CO adsorbed on diamond(100)-(2×1) with one H on each dimer atom, adsorbed without dissociation, 0.99/nm² by r²SCAN+rVV10 (remark: not checked against measurements) => adsorption energy (negative if bound) -0.11 eV
Mo in Im-3m, in uniaxial strain normal to (110), lateral lattice held by r2SCAN => true tensile stress (at 1.2% tensile strain) 4.96 GPa, true tensile stress (at 3% tensile strain) 11.8 GPa, true tensile stress (at 6% tensile strain) 21.5 GPa, true tensile stress (at 9% tensile strain) 29.3 GPa, true tensile stress (at 12% tensile strain) 35.1 GPa, true tensile stress (at 15% tensile strain) 38.9 GPa
gaseous TaF4(OEt) by PBE0-D3(BJ) => shortest Ta-F distance (centre to ligand) 1.859 Å, longest Ta-F distance (centre to ligand) 1.881 Å, Ta-O distance (centre to ligand) 1.832 Å, intrinsic atomic orbital charge on the central Ta 2.16 e, Bader charge on the central Ta 3.19 e
TiN in Fm-3m, vacancy-assisted Zn migration, N-site species + V_N pair, chemical-potential range cut off by elemental precipitation or spontaneous vacancies, stability against other compounds not imposed by r2SCAN (remark: this method missed its lab check; diffusion in real samples may be far faster) => activation energy of diffusion with equilibrium vacancies (Ti-rich) 2.83 eV, activation energy of diffusion with equilibrium vacancies (N-rich) 5.05 eV
InGaZnO4 with an amorphous structure, O atom (bonded to 2 In and 2 Zn; 2.72 Å from the defect) at an O vacancy holding one H (charge +1; as H on metal; the missing O was bonded to 3 In and 1 Zn; nearest metals Zn at 1.9 Å, In at 2.0 Å, In at 2.4 Å, In at 2.4 Å and Ga at 3.5 Å) by r2SCAN (remark: not checked against measurements; a learned potential made the glass; without the cell's charged background, about 0.2 eV higher per unit of positive charge; with the core hole its sign may differ) => initial-state O 1s binding-energy shift (relative to its element's mean in the defect-free film) 0.76 eV, initial-state O 1s binding-energy shift (relative to the same atom without the defect) 0.46 eV
Mo3Al in Pm-3n, antisite mixing between the sublattices, S_LRO = 0.89, versus 1 for the ordered crystal and 0 for random site occupancy by PBEsol => typical distance from Al to the nearest Al 4.24 Å, typical distance from Al to the nearest Mo 2.73 Å, typical distance from Mo to the nearest Mo 2.45 Å
H_i in the interfacial region of SiO2 on Si(110), 3.4 Å into the Si from interface 2, bonded to 2 Si at charge +1, bonded to 1 Si at charge -1, Fermi level at the VBM of Si, against H2 molecules by HISS (remark: one site in one model; not checked against measurements) => formation energy (charge 0) 1.64 eV
non-crystalline In–Ga–Zn oxide with [In]:[Ga]:[Zn] = 2:1:1, Ga atom (bonded to 4 O; 3.47 Å from the defect) at an O vacancy holding one H (charge +1; as H on metal; the missing O was bonded to 3 In and 1 Zn; nearest metals In at 1.9 Å, In at 2.2 Å, In at 2.3 Å, Ga at 3.5 Å and Zn at 3.5 Å) by HSE06 on r²SCAN geometries (remark: such values missed their lab check; a learned potential made the glass; includes a lasting rearrangement of the glass; the sign means little, as η is near 1) => quadrupole coupling C_Q of ⁷¹Ga -6.2 MHz
dissociation of adsorbed HCO into adsorbed CH and O on Co/Si-terminated CoSi(100) at a preadsorbed Si coverage of 13.7 nm⁻², cell cross-section 1.17 nm^2 by r²SCAN+rVV10//rev-vdW-DF2 (remark: not checked against measurements; the surface itself rearranges; the slab's lower magnetic state isn't used) => reaction energy (each species adsorbed separately) -1.40 eV
the reaction Rh(acac)(cod)* → Rh(CH3C(O)CHC(CH2)O)(cod)* + H* on Rh(111) precovered with 5.7 NH per nm², 1.57 nm² cell, acac: acetylacetonate, cod: 1,5-cyclooctadiene by harmonic transition-state theory on RPBE//rev-vdW-DF2 (remark: any barrier to entering the layer is left out; may be too fast, as any rise to the separated fragments isn't counted) => log10 of the reaction probability per collision from the gas (300 °C, if the layer doesn't block it) -39.1
HfCp2Cl2 adsorbed on Co(0001), with a full layer of H in fcc hollows, adsorbed without dissociation, 1.19/nm² by r²SCAN+rVV10 => shortest nonbonded distance from adsorbate H to surface Co 2.97 Å, largest change in Hf-Cl bond length on adsorption 0.019 Å, largest change in Hf-C bond length on adsorption -0.012 Å
interstitial O in amorphous Ga-Zn oxide (Ga:Zn = 5:1), at a site where it rests at charge 0 as a peroxide ion, with O bonded to Ga at 1.90 Å, Ga at 2.23 Å, Zn at 2.36 Å, and O bonded to Ga at 1.96 Å, Ga at 2.08 Å by DD-PBE0 (remark: a learned potential made the glass; not checked against measurements, and a related check on crystals missed; one site in one model) => transition level below conduction band (0/-2) 2.38 eV, transition level above valence band (0/-2) 2.57 eV
a-SiO2 with an OH site density of 4.1 sites/nm², reaction O-[C5H13O2Si]* + MoCl5 → O-MoCl4* + [C5H13O2Si]Cl at a full inhibitor layer of trimethoxy(propyl)silane (bound by Si(nPr)(OMe)3 + H* → SiC5H13O2* + CH4O; 2.8 per nm²), 1.45 nm² supercell, gas pressure 10 Pa by transition-state theory on r²SCAN+rVV10 (remark: not checked against measurements; an unconfirmed saddle; one patch of a glass that a learned potential made; the slab has a lower form; with estimated vibrations) => Arrhenius activation energy of the reaction from the adsorbed state (400 °C) 2.28 eV, log10 of the prefactor of the reaction from the adsorbed state in s⁻¹ (400 °C) 12.2, log10 of the rate constant of the reaction from the adsorbed state in s⁻¹ (400 °C) -4.9, log10 of the reaction probability per collision (400 °C) -18.5
perovskite SrTiO3 with 1 Zr for Ti in 4 formula units, (110) film at 0% biaxial strain, space group P1 by PBEsol (remark: not checked against measurements; for one orientation of the dopants) => computed band gap 2.4 eV
vapor-phase ligand metathesis of WF6 with BCl3 giving WClF5 and BCl2F by CCSD(T)//ωB97X-D3(BJ) (remark: not checked against measurements; its basis overbinds saddles with such heavy atoms, so the barrier is probably too low) => transition-state enthalpy at 298 K (relative to the separated reactants, singlet path, step 1 of 2) 77.9 kJ/mol
IrIn3 in Pnma, r2SCAN cell and atomic positions, with b > a > c by PBEsol => ballistic conductance per area (across the (111) plane) 0.359 ×10¹⁵ S/m²
complex of N_S and an adjacent in-plane V_S in a free-standing 2H-phase WS2 monolayer by HSE06 (remark: such sites, shapes and spins missed their lab check) => net spin moment (charge -1) 0.0 μB, distance from the N atom to its nearest neighbour, W (charge -1) 1.97 Å, Bader charge of the N atom (charge -1) -1.31 e
amorphous oxide of In and Zn in the atomic ratio 1:5, Zn atom (bonded to 4 O; 3.72 Å from the defect) at an O vacancy holding one H (charge +1; as H on metal; the missing O was bonded to 4 Zn; nearest metals Zn at 1.9 Å, Zn at 2.0 Å, Zn at 2.0 Å, Zn at 2.8 Å and Zn at 3.1 Å) by HSE06 on r²SCAN geometries (remark: such values missed their lab check; a learned potential made the glass) => quadrupole coupling C_Q of ⁶⁷Zn 34.7 MHz
interstitial N at the coincidence interface of B20 CoSi(001) with bcc Ta(110), energetically preferred interstitial position, 1.15 nm² per solute atom, surface-cell ratio 6:15, rotation angle 1°, 2.7% and -3.2% strain applied to Ta by r2SCAN (remark: not checked against measurements; an idealized interface, with no sites tried inside the Ta; the host has moments that may be an artifact; the interface was relaxed in a higher electronic state) => segregation energy from an interstitial site in bulk CoSi (negative if bound) -5.22 eV
organosilicate glass (SiCOH) with CH3/Si = 1/3 (Si30C10O55H30 model), reaction Si-O + H2 → Si-H + H-O of one molecule with one Si-O bond, at one 1.63 Å bond selected for a low product energy, attacked Si coordinated by 3 O and 1 C, leaving O by 2 Si, Si–O–Si angle 145° by r²SCAN on r²SCAN+rVV10 geometries (remark: the same calculation in r2SCAN+rVV10 missed its lab check on reaction energies; the glass is a bond-switching model) => reaction energy (from the free gas and the empty glass, negative if favourable) 0.80 eV
β-phase Si3N4(0001) covered by 6.0 OH and 6.0 NH per nm², reaction O-H* + RuCp2 → O-Ru(C5H5)* + CpH (RuCp2 = bis(cyclopentadienyl)ruthenium), simulation cell cross-section 1.50 nm² by r²SCAN+rVV10 (remark: the slab has a lower form) => length of the new Ru-O bond in the product 1.91 Å
barium-doped tetragonal Hf0.5Zr0.5O2 (space group P42/nmc) with Ba on 3.12% of its cation sites and compensating vacancies on 1.56% of its O sites, epitaxially strained to the (001) plane of the polar phase at +3% biaxial strain, in its own lowest-energy orientation, single Zr16Hf15BaO63 SQS by r2SCAN (remark: the same calculation in r2SCAN+rVV10 missed its lab check; the tetragonal cell is distorted, and is tetragonal only on average; linear only in small fields) => mean static permittivity (at fixed strain) 32.3, static permittivity normal to the film (at fixed strain, with its fourfold axis in the film's plane) 36.3, lowest principal static permittivity (at fixed strain) 22.6, middle principal static permittivity (at fixed strain) 36.4, highest principal static permittivity (at fixed strain) 38.0
zircon-type HfSiO4, substitutional P impurity at the Si site, net magnetization 1 μB (q = -4), 0 μB (q = -5) by DD-r²SCAN (remark: it has rearranged away from the named sites; one charge is never the lowest (negative U); an unsure charge correction) => mass-weighted displacement ΔQ between the charge states (-4/-5) 6.19 amu^½ Å, largest displacement of an atom between the charge states (-4/-5) 0.71 Å
amorphous HfO2 with 6.7 OH per nm², reaction O-H* + HfCp2Cl2 → O-Hf(C5H5)Cl2* + CpH (HfCp2Cl2 = dichlorobis(cyclopentadienyl)hafnium) at a full inhibitor layer of aniline (bound by aniline + OH* → C6H6N* + H2O; 4.2 per nm²), less one molecule per cell,, 1.19 nm² cell, gas at 10 Pa by transition-state theory on ωB97M-V//r²SCAN+rVV10 (remark: not checked against measurements; from a constrained structure, not a true saddle; one patch of a glass that a learned potential made; with estimated vibrations) => log10 of the rate constant of the reaction from the adsorbed state in s⁻¹ (250 °C) -11.7